DFT results

Task: estimate the hybrid DFT (HSE06) result for La substituting for Hf in a stack of amorphous HfO2 sandwiched between TiN(001) electrodes (2.5 Å from the outermost atomic plane of the electrode at interface 1, coordinated by 1 N and 5 O, 8.6×10¹³ cm⁻²) (remark: one site in one model; includes a wider rearrangement of the stack; far spins add noise; a hybrid's energy for a metal is a doubtful reference; not checked against measurements).
Answer: ΔEf at the electrode Fermi energy (reference states: dhcp-La, hcp-Hf) -0.37 eV